* ZnNi2TeO6 (Pnnm): r2SCAN+U K0 169 GPa
* Zr5Sn3 (P6_3/mcm), tin-119 Mössbauer spectra: r²SCAN tin isomer shift referenced to SnO2 or CaSnO3 1.67 mm/s, Sn quadrupole splitting -0.99 mm/s, EFG Vzz (Sn) 10.8 ×10²¹ V/m², ηQ(Sn) 0.83
* V4MoAl (P4/mmm): r²SCAN real part of the dielectric function at 633 nm -4.8, absorptive part ε2 of the complex permittivity for 633 nm light 29
* CeHf2MoO8 (Cmmm): HSE theoretical band gap Eg 1.7 eV